Calculated properties

Q: What does r2SCAN give for the (100) surface of tetragonal AlAu$_{3}$Pd$_{4}$ (I4/mmm, No. 139) (4.1 Å film)?
A: The avg. NN distance r$_{NN}$ is 2.602 Å, the vertical distance between the film's topmost and bottommost nuclei is 3.144 Å and the smallest interatomic separation is 2.464 Å.

Q: What does LDA give for a neutral Mg vacancy in MgScPdNi (F-43m) (32-atom cell)?
A: The DOS within ~0.4 eV of E$_{F}$ is 0.622 states/eV per atom.

Q: What does r2SCAN give for the (110) surface of Zr4Zn3Al (P4/mmm) (6.5 Å film)?
A: The surface formation energy is 1.71 J m⁻².

Q: What does PET-OMat-S (machine-learned potential) give for Zr substituting for Ti in TiNbGaAl (Pmmm) (1 in 8)?
A: The energy of substitution is 0.21 eV.

Task: estimate the r2SCAN+D3(BJ) result for the (100) surface of tetragonal Y$_{4}$SiAs$_{2}$Se (I-4m2, No. 119) (11.5 Å film).
Answer: DOS within ~0.2 eV of E$_{F}$ 0.113 states/eV per atom

Q: What does PBEsol give for trigonal Sn$_{2}$PbS$_{3}$ (P-3m1, No. 164)?
A: The cell length a is 4.091 Å, the cell length c is 10.03 Å, the ρ is 6.176 g/cm3, the avg. NN distance r$_{NN}$ is 2.881 Å and the smallest interatomic separation is 2.869 Å.

Q: What does SOGGA give for tetragonal Cu$_{3}$ScY$_{2}$ (P4/mmm, No. 123)?
A: The DOS within ~0.2 eV of E$_{F}$ is 0.625 states/eV per atom.

Task: estimate the r2SCAN+rVV10 result for the (11-20) surface of LaNiSb (P63/mmc) (8.7 Å film).
Answer: calculated band-gap energy 0.23 eV

Task: estimate the vdW-DF-C09 result for the (010) surface of monoclinic Pd$_{3}$MgP (P2$_{1}$/m, No. 11) (5.9 Å film).
Answer: electron work function 4.16 eV

Q: What does r2SCAN give for a neutral tin antisite on the lead site (Sn$_{\mathrm{Pb}}$) (site 3 of 4) in monoclinic Sn$_{3}$Pb$_{4}$S$_{7}$ (Cm, No. 8) (42-atom cell, from the pure elements)?
A: The formation energy is 0.58 eV.

Task: estimate the r2SCAN result for rhombohedral Ag$_{25}$Ge$_{2}$ (R-3m, No. 166) (far pair) (remark: doubtful).
Answer: DOS within ~0.4 eV of E$_{F}$ 0.224 states/eV per atom and E$_{int}$ of the pair (< 0 for attraction) 0.053 eV

Q: What does HSE06 give for a neutral missing platinum atom (v$_{\mathrm{Pt}}$) in tetragonal ZnCuPt$_{2}$ (I4/mmm, No. 139) (32-atom cell)?
A: The DOS within ~0.4 eV of E$_{F}$ is 0.274 states/eV per atom.

Task: estimate the HISS result for the (110) surface of orthorhombic La$_{4}$As$_{2}$TeS (Imma, No. 74) (15.3 Å film) (remark: doubtful: it includes the strain energy of another functional's geometry).
Answer: surface formation energy 0.56 J m⁻²

Q: What does r2SCAN give for substitutional bromine on the sulfur site (Br$_{\mathrm{S}}$) (6-fold site) in hexagonal Nb$_{3}$S$_{4}$ (P6$_{3}$/m, No. 176) (4.17% Br)?
A: The cell length a is 9.716 Å, the cell length c is 3.390 Å, the mean distance between the dopant and its 6 nearest neighbours is 2.737 Å and the lattice volume change on a per-atom basis is 1.604 %.

Task: estimate the PBEsol result for tetragonal Ga$_{8}$Co$_{4}$Mg$_{4}$CaSr$_{2}$Ba (I4/mmm, No. 139).
Answer: DOS within ~0.4 eV of E$_{F}$ 0.559 states/eV per atom, maximum phonon frequency at Γ (simulation cell) 399.0 1/cm and BaSrMg$_{2}$Co$_{2}$Ga$_{4}$–SrCaMg$_{2}$Co$_{2}$Ga$_{4}$ mixing energy (P4/mmm endmembers as reference) -7.609 meV per atom

Q: What does HSE06 give for substitutional copper on the magnesium site (Cu$_{\mathrm{Mg}}$) (site 2 of 2) in triclinic TiMgSiO$_{5}$ (P1, No. 1) (1 in 4) (remark: doubtful)?
A: The calculated largest gap near E$_{F}$ is 3.885 eV.

Task: estimate the r2SCAN result for a neutral missing barium atom (v$_{\mathrm{Ba}}$) (site 2 of 3) in monoclinic Bi$_{2}$Ba$_{4}$O (P2$_{1}$/m, No. 11) (28-atom cell, from the pure elements) (remark: doubtful: the cell, or its vacuum, may be too small for this result).
Answer: formation energy 3.50 eV

Task: estimate the rVV10 result for a film, in (111) orientation, of Zn$_{2}$Pd$_{6}$B (about 9 Å thick (on the ordered crystal's own axes)) (remark: doubtful).
Answer: DOS within ~0.2 eV of E$_{F}$ 0.281 states/eV per atom

Task: estimate the mBEEF result for the (010) surface of MnFeGe (Pmmn) (5.7 Å film).
Answer: DOS within ~0.2 eV of E$_{F}$ 0.548 states/eV per atom, spin polarization near the Fermi level -22.59 % and highest spin magnetic moment among all atomic sites 4.041 μB

Task: estimate the HSE06 result for the (10-10) surface of hexagonal MoVSi (P-62m, No. 189) (17.2 Å film).
Answer: DOS within ~0.2 eV of E$_{F}$ 0.401 states/eV per atom

Q: What does PET-OMat-S (machine-learned potential) give for the (11-20) surface of trigonal Cu$_{2}$AsCl (P3m1, No. 156) (8.3 Å film)?
A: The surface formation energy is 0.03 J m⁻².

Task: estimate the PBEsol result for the (100) surface of tetragonal In$_{2}$ZnGeN$_{4}$ (I-42m, No. 121) (9.5 Å film).
Answer: surface formation energy 2.40 J m⁻²

Task: estimate the PBEsol result for the (11-20) surface of rhombohedral GaInAs$_{2}$ (R-3m, No. 166) (7.7 Å film).
Answer: surface formation energy 0.56 J m⁻²

Q: What does HSE06 give for the (10-10) surface of hexagonal RuY$_{6}$Sb$_{2}$ (P-62m, No. 189) (14.1 Å film)?
A: The calculated band-gap energy is 0.00 eV.

Task: estimate the PBEsol+DMFT result for neutral boron at an interstitial site (B$_{\mathrm{i}}$) in tetragonal Pt$_{14}$CrMo (P4/mmm, No. 123) (32-atom cell).
Answer: largest long-lived d-shell local moment in the paramagnetic state 3.416 μB and largest instantaneous d-shell magnetic moment 3.672 μB

Task: estimate the MS1 result for substitutional fluorine on the oxygen site (F$_{\mathrm{O}}$) (next to 2 Ru) in tetragonal Ru$_{2}$Ca$_{2}$O$_{7}$ (I4$_{1}$/amd, No. 141) (1 in 28) (remark: doubtful: it includes the strain energy of another functional's geometry).
Answer: energy of substitution -1.66 eV

Q: What does r2SCAN+rVV10 give for substitutional chromium on the molybdenum site (Cr$_{\mathrm{Mo}}$) (site 1 of 2) in orthorhombic Mo$_{3}$W$_{4}$Ta (Pmmm, No. 47) (1 in 12)?
A: The energy of substitution is 0.65 eV.

Task: estimate the PBEsol0 result for monoclinic Al$_{4}$Ga$_{4}$N$_{7}$P (Pm, No. 6).
Answer: calculated ε(lowest unoccupied) − ε(highest occupied) 1.363 eV

Task: estimate the r2SCAN+D3(BJ)-ATM result for a sheet of TaW4S8Se2 (Cm) (2 layers).
Answer: cleavage energy E$_{cl}$ 0.35 J m⁻²

Q: What does SevenNet-l3i5 (machine-learned potential) give for triclinic Mo$_{2}$TiZr$_{2}$HfO$_{12}$ (P1, No. 1)?
A: The Voigt–Reuss–Hill shear modulus is 62.39 GPa, the E$_{Hill}$ is 166.3 GPa, the maximum phonon frequency at Γ (simulation cell) is 710.6 1/cm, the ZrTiMoO$_{6}$–HfZrMoO$_{6}$ mixing energy (Cm endmembers as reference) is -2.160 meV per atom, the Poisson's ratio from the Hill-averaged bulk and shear moduli is 0.332 and the polycrystalline longitudinal sound velocity is 6.223 km s⁻¹.

Task: estimate the r2SCAN result for the (001) surface of orthorhombic SnAg$_{5}$Sc$_{6}$ (Immm, No. 71) (7.2 Å film).
Answer: electron work function 3.70 eV

Q: What does PBEsol give for hcp metallic silver?
A: The DOS within ~0.4 eV of E$_{F}$ is 0.289 states/eV per atom.